LaPtAl (Pnma, orthorhombic), r2SCAN structure, axes b < a < c by r2SCAN + spin-orbit coupling -> ballistic conductance per area (across the (111) plane) 0.230 ×10¹⁵ S/m²
diamond (Fd-3m) with N on 0.781% of the C sites (1.4×10²¹ cm⁻³), periodic array of neutral dopants, at the undoped r2SCAN lattice, site symmetry 3m, no spin-orbit coupling by r2SCAN (remark: not checked against measurements; one dopant per cell can't show mixed charge states) -> number of free carriers per dopant in the host's bands 0.00
amorphous Si42C10O64 cell representing H-free SiOC with 9 at.% C, one Xe atom, at one cell's bottleneck, in a ring of 6 Si, 1 C and 5 O atoms, centred 1.78 Å from the nearest atom of the undisturbed glass, closest contact Xe to O 2.57 Å by r2SCAN+rVV10 (remark: not checked against measurements; the glass is a bond-switching model) -> barrier to permeation (highest point of the easiest path through the glass, relative to the free gas) 5.79 eV, barrier to diffusion (highest point of the easiest path through the glass, relative to the lowest site) 6.22 eV, zero-point correction to the barrier to permeation 0.02 eV
amorphous oxide with a metal composition of In:Ga:Zn = 2:1:3, Zn atom (bonded to 4 O; 4.00 Å from the defect) at interstitial H (charge -1; as H on metal; nearest metals In at 1.7 Å, Ga at 2.6 Å, Zn at 2.7 Å, Ga at 2.8 Å and Zn at 3.1 Å) by HSE06 on r2SCAN geometries (remark: such values missed their lab check; a learned potential made the glass; usually not the lowest form at this charge; includes a lasting rearrangement of the glass) -> quadrupole coupling C_Q of ⁶⁷Zn 6.8 MHz
clean (111) facet of Cu, H2 adsorbed on a full inhibitor layer of 3-hexyne (bound by hexyne → C6H9* + ½ H2; 2.7 per nm²), 1.48 nm² cell, gas at 10 Pa by transition-state theory on rev-vdW-DF2//r2SCAN+rVV10 (remark: r2SCAN+rVV10 missed its lab check on layers' densities and losses) -> log10 of the equilibrium fractional coverage by the intact molecule, ignoring reactions (250 °C) -8.5
isolated K⁰–Ta⁰ atom pair, lowest electronic state found, relative to the separate atoms by scalar-relativistic ωB97M-V (remark: not checked against measurements) -> interaction energy (0.7 Å apart) 597.7 eV, interaction energy (0.8 Å apart) 362.9 eV, interaction energy (0.9 Å apart) 225.7 eV
gas-phase dissociative electron attachment e⁻ + TiCpCl → TiCp⁻ + Cl by ωB97M-V//ωB97X-D3(BJ) (remark: not checked against measurements; a ground state's spin is unsure) -> thermochemical threshold energy at 0 K 5.00 eV
Gd-doped wurtzite AlN with Gd on 8.33% of cation sites, (0001) film at +1% biaxial strain, one quasi-random Al44Gd4N48 cell by r2SCAN+rVV10 (remark: not checked against measurements) -> static permittivity perpendicular to c (at fixed strain) 8.74, static permittivity along c (at fixed strain) 10.55
isolated Cd⁰–Te⁰ atom pair, lowest electronic state found by scalar-relativistic r2SCAN -> energy of the next electron configuration found above the lowest (0.35 Å apart) 0.33 eV, energy of the next electron configuration found above the lowest (0.4 Å apart) 0.26 eV, energy of the next electron configuration found above the lowest (0.45 Å apart) 0.69 eV, energy of the next electron configuration found above the lowest (0.8 Å apart) 0.40 eV, energy of the next electron configuration found above the lowest (0.9 Å apart) 0.31 eV, energy of the next electron configuration found above the lowest (2.2 Å apart) 0.85 eV
amorphous InGaZnO4 of low density (4.75 g/cm³), Ga atom (with a share of the trapped electrons; neighbours O at 1.89, 1.93 and 1.94 Å; nearest metal Zn at 2.82 Å; 1.9 Å from the defect) at an O vacancy (charge 0; the missing O was bonded to 2 In, 1 Ga and 1 Zn; nearest metals Zn at 1.8 Å, Ga at 1.9 Å, In at 2.6 Å, In at 2.6 Å and Ga at 3.3 Å) by LAK on r2SCAN geometries (remark: such values missed their lab check; a learned potential made the glass; the sign means little, as η is near 1) -> quadrupole coupling C_Q of ⁷¹Ga -13.4 MHz, field-gradient asymmetry η 0.96
dissociation of adsorbed CH2CHCH(CH2)O into adsorbed CH2CHCHCH2 and O on Ir(111) by harmonic transition-state theory on r2SCAN+rVV10//rev-vdW-DF2 (remark: the same calculation in rev-vdW-DF2 missed its lab check on barriers) -> log10 of the forward rate constant in s⁻¹ (200 °C) 2.6, log10 of the forward rate constant in s⁻¹ (300 °C) 4.5, log10 of the forward rate constant in s⁻¹ (400 °C) 5.8, log10 of the backward rate constant in s⁻¹ (300 °C, per site at unit coverages) -0.3
solid Zn(C14H24N)(Et) (C14H24N has SMILES Cc1c(C)c(C)[c-](CCCN(C)C)c1C), molecular crystal, space group Pna21, 4 formula units per primitive cell by r2SCAN+rVV10//rev-vdW-DF2 (remark: the same calculation in rev-vdW-DF2 missed its lab check on differences between like compounds; the molecule's bonding changes as it leaves the crystal) -> static sublimation energy (no vibrations) 124.0 kJ/mol, sublimation enthalpy at 298 K (estimated as the static energy minus 2RT) 119.0 kJ/mol
NH3 on α-cristobalite SiO2 (101) with 4.9 F per square nanometre, coverage 0.61 per nm², intact by CCSD(T)-corrected RPA+rSE//r2SCAN+rVV10 (remark: not checked against measurements) -> adsorption energy (negative if bound) -0.28 eV
monoclinic hafnium(IV) oxide, Ru at an interstitial site, net spin 0 μB at charge 0 and 1 μB at charge -1, in a metastable form at charge -1 by r2SCAN (remark: one charge is never the lowest (negative U); such values missed their lab check) -> relaxation energy (charge 0, from the geometry of charge -1) 0.50 eV, Huang Rhys factor (charge 0, from the geometry of charge -1) 21, effective phonon energy (charge 0, along the 0/-1 configuration coordinate) 12 meV, effective phonon energy (charge -1, along the 0/-1 configuration coordinate) 12 meV
O_Ta in Al3Ta(110) (Al-terminated, site depth 4.0 Å), O relaxes off the site by rev-vdW-DF2 -> height of O above the clean surface's top atoms -3.93 Å, displacement of O from the lattice site 1.55 Å, distance from O to the nearest Al 1.97 Å, Bader charge of O -1.82 e, largest displacement of a host atom 0.12 Å
amorphous oxide with a metal composition of In:Ga:Zn = 1:4:1, Ga atom (neighbours O at 1.88, 1.89 and 1.93 Å; nearest metal Zn at 2.98 Å; 1.85 Å from the defect) with the most spin in its sphere at an O vacancy (charge +1; the missing O was bonded to 1 In and 3 Ga; nearest metals Ga at 1.8 Å, Ga at 2.1 Å, Ga at 2.5 Å, In at 2.5 Å and Ga at 3.2 Å) by LAK on r2SCAN geometries (remark: not checked against measurements; a learned potential made the glass; the isotropic part lacks core polarization; this form is never the stable one in HSE06) -> isotropic ⁶⁹Ga hyperfine coupling 3574 MHz, principal ⁶⁹Ga hyperfine value (smallest in size) 3489 MHz, principal ⁶⁹Ga hyperfine value (middle in size) 3492 MHz, principal ⁶⁹Ga hyperfine value (largest in size) 3741 MHz
[VO2(H2PO4)(H2O)3](aq), distorted octahedral, singlet, ligand bound by 1 phosphoryl O, protonated at phosphoryl O ×2; ligand, in any protonation state: phosphate by B3LYP-D4/C-PCM with no outer waters -> bond length from V to the ligand's phosphoryl O 1.936 Å, bond length from V to oxo 1.611 Å, shortest bond length from V to water 2.097 Å, longest bond length from V to water 2.313 Å
dissociation of adsorbed CH3C(CH2)(CH3)NH2 into adsorbed CH3C(CH)(CH3)NH2 and H on Ni(111) by harmonic transition-state theory on optB88-vdW//rev-vdW-DF2 (remark: the same calculation in rev-vdW-DF2 missed its lab check on barriers) -> log10 of the forward rate constant in s⁻¹ (200 °C) 9.3, log10 of the forward rate constant in s⁻¹ (300 °C) 10.0, log10 of the forward rate constant in s⁻¹ (400 °C) 10.5, log10 of the backward rate constant in s⁻¹ (300 °C, per site at unit coverages) 7.2
reaction Ti(N(CH3)2)2(C2H5)Cl* → Ti(N(CH3)2)2(C2H4)Cl* + H* on Al-terminated γ-TiAl(110) by RPBE//rev-vdW-DF2 (remark: this method puts whole depositions too far uphill) -> reaction energy (each species adsorbed separately) 0.20 eV
wurtzite-structure Al0.75Sc0.25N with 6.25% cation-site occupancy by hafnium and 2.08% charge-compensating metal-site vacancies, (0001) film at -1% biaxial strain, one quasi-random Al32Sc12Hf3N48 cell by r2SCAN+rVV10 -> mean Born effective charge of N (perpendicular to c) -2.74 e, mean Born effective charge of N (along c) -2.94 e
dissociation of adsorbed CH3CHNHCH3 into adsorbed CH3CNHCH3 and H on Ru(0001) by optB88-vdW//rev-vdW-DF2 (remark: the same calculation in rev-vdW-DF2 missed its lab check) -> activation barrier from the adsorbed reactant 0.35 eV
AlH(CH3)(a) → AlH(a) + CH3(a) at the Al-terminated Al3Ti(110) surface by RPBE//rev-vdW-DF2 (remark: the saddle is mainly another motion than the bond's breaking) -> activation barrier from the adsorbed reactant 0.61 eV
a-Si3N4 slab terminated by NH2 (4.3 nm⁻²) and NH (4.3 nm⁻²), reaction Ru(dmbd)(CO)3 → Ru(dmbd)(CO)2* + CO (Ru(dmbd)(CO)3 = tricarbonyl(2,3-dimethylbutadiene)ruthenium) at a full inhibitor layer of acetylacetone (enol) (bound by Hacac + NH2* → C5H7O2* + NH3; 3.4 per nm²), less one molecule per cell,, 1.16 nm² cell by HSE06-D3(BJ)//r2SCAN+rVV10 (remark: not checked against measurements; a spectator ligand has slipped on or left its metal; its edge-sharing tetrahedra may be unusually reactive; one patch of a glass that a learned potential made; the slab has a lower form) -> reaction energy (from the separated reactants to the separated products) 2.11 eV
amorphous oxide with a metal composition of In:Ga:Zn = 3:2:1, O atom (bonded to 1 In, 2 Ga and 1 Zn; to 2 Ga and 1 Zn without the defect; 2.78 Å from the defect) at interstitial H (charge -1; as a hydroxyl; nearest metals Ga at 2.4 Å, Zn at 2.6 Å, In at 2.7 Å, Ga at 2.8 Å and In at 2.9 Å) by LAK on r2SCAN geometries (remark: such values missed their lab check; a learned potential made the glass; it may ionize in a larger cell; metals trap two of the electrons, and in HSE06 such forms are almost never as stable as charge +1; the sign means little, as η is near 1) -> quadrupole coupling C_Q of ¹⁷O 2.75 MHz
vapor-phase ligand metathesis of MoI4 with SiH2Cl2 giving MoClI3 and SiH2ClI by ωB97X-D3(BJ) -> activation entropy at 298 K and 1 bar (from separated reactants, triplet path) -168.8 J/(mol K), zero-point contribution to the activation enthalpy (from separated reactants, triplet path) 2.5 kJ/mol
oxidation of the Ga–As bond in the GaAs cluster model Ga(OH)2(H2O)-AsH2 by Cl2 in aqueous solution, 3 further explicit waters, etchant at 1 mol/L by r2SCAN-D4/SMD//B3LYP-D4 (remark: this method missed its lab check; includes the metal's uptake of water; the metal may hold too few waters) -> Gibbs energy of the reactant complex relative to the separated reactants (25 °C) -6.8 kJ/mol, Gibbs energy of the product complex relative to the separated reactants (25 °C) -288.3 kJ/mol
first transition state in the aqueous cleavage of the P-O bond of PO(OH)2-OSi(OH)3 (a cluster model of phosphosilicate glass) by water, 3 further explicit waters, in pure water, associative path; at this point: P-O forms and H transfer by ωB97M-V/SMD//B3LYP-D4 -> P-O Wiberg bond order (bond to the leaving group) 0.56, intrinsic atomic orbital charge on the central P 2.19 e, intrinsic atomic orbital charge on the leaving O -1.02 e, P-O Wiberg bond order (forming bond) 0.50
O vacancy near the SiO2/GaN interface, polar faces of GaN, 1.8 Å into the amorphous SiO2 from interface 2, the N face, (000-1), of GaN against SiO2, at a site bonded to 1 Ga + 1 Si by HSE06 (remark: one site in one model; a metastable level; the defect moves or rebonds away from this site; not converged with the cell's size; this method missed its lab check) -> transition level above valence band of GaN (+2/+1) 2.72 eV, transition level below conduction band of GaN (+2/+1) 0.49 eV, transition level above valence band of amorphous SiO2 (+2/+1) 3.77 eV, transition level below conduction band of amorphous SiO2 (+2/+1) 3.70 eV, transition level above valence band of GaN (+1/0) 1.33 eV, transition level below conduction band of GaN (+1/0) 1.88 eV
one Pd atom on free-standing graphene with a four-atom hole (one C and its three neighbours) whose 6 rim atoms each carry one H by rev-vdW-DF2 on r2SCAN+rVV10 geometries (remark: not checked against measurements; leaving the opening costs more) -> barrier to pass through the sheet from where it lands 0.48 eV
CrB-type strontium monogermanide, r2SCAN structure, axes c < a < b by LAK + Boltzmann transport with a constant relaxation time (remark: the same calculation in r2SCAN missed its lab check on Hall coefficients for a constant mean free path; so anisotropic that a polycrystal's value can lie far from the mean) -> ordinary weak-field Hall coefficient at 295 K (negative if electron-like) (field along a) -4.53 ×10⁻¹⁰ m³/C, ordinary weak-field Hall coefficient at 295 K (negative if electron-like) (field along b) 21.1 ×10⁻¹⁰ m³/C, ordinary weak-field Hall coefficient at 295 K (negative if electron-like) (field along c) -8.14 ×10⁻¹⁰ m³/C, ordinary weak-field Hall coefficient at 295 K (negative if electron-like) (averaged over directions) 2.80 ×10⁻¹⁰ m³/C
amorphous In-Ga-Zn oxide (In:Ga:Zn = 3:1:1), In atom (bonded to 5 O at 2.09 to 2.28 Å), defect-free, quenched sample 3 by r2SCAN with semicore states (remark: such values missed their lab check, which had only other elements; a learned potential made the glass) -> quadrupole coupling C_Q of ¹¹⁵In -146 MHz
gaseous TaCl3(NEtMe), name: trichloro(ethylmethylamido)tantalum by ωB97M-V//ωB97X-D3(BJ) -> Ta 5d share of the orbital emptied by vertical ionization 71 %, Cl 3p share of the orbital emptied by vertical ionization 17 %, Ta 6s share of the orbital emptied by vertical ionization 4 %, share of the orbital emptied by vertical ionization that lies outside the free atoms' occupied shells 5 %, root-mean-square radius of the orbital emptied by vertical ionization 1.6 Å